Computed values

InAlP2 (space group P-4m2), Rh on In's site
functional: HSE06
nearest-neighbor Rh-P distance (charge state -1): 2.31 Å
rhodium displacement from the lattice site in the -1 charge state: 0.02 Å
nearest-neighbor Rh-P distance (charge state -2): 2.36 Å
rhodium displacement from the lattice site in the -2 charge state: 0.03 Å